DFT results

We ran PET-OMAD-S (machine-learned potential) on B5N3P2 (Imm2, orthorhombic) and found that its formation energy from the elements is -0.62 eV atom⁻¹.

We ran DFT-HSE06 on RaBaSe2 (R-3m, rhombohedral) and found that its formation energy from the elements is -2.21 eV atom⁻¹.

We ran DFT-PBEsol on FrPtF6 (R-3m, rhombohedral) and found that its formation energy from the elements is -1.76 eV atom⁻¹.

We ran DFT-PBEsol on K2PBr5 (I4mm, tetragonal) and found that its formation energy from the elements is -1.16 eV atom⁻¹.